First-principles data

LDA against the same mixture relaxed again gives LiCu$_2$Sn (P6$_3$/mmc) (compare: mixture) a ΔE$_{LDA}$ vs. competing-phase mixture of 2 meV/atom.